First-principles data

OH-terminated α-cristobalite SiO2(101) with 4.9 single Si-OH groups per nm², band of the umbrella of CH3 bonded to O (2 modes per cell) at the reacting site after the step O-Hf(OMe)3* + H2O → O-Hf(OH)(OMe)2* + MeOH (earlier: Hf(OMe)4 monomer binds at O-H and loses OMe as MeOH), 1.6 nm² supercell by r2SCAN+rVV10 (remark: not checked against measurements; the product may have lower forms) -> IR intensity per cell with the field normal to the surface 0.9 km/mol